DFT results

Ga₅O₆ [P2₁/m, No. 11] by r²SCAN → E_f -1.78 eV/atom
RbNb2O4 [Cmc21] by r²SCAN → E_f -2.57 eV/atom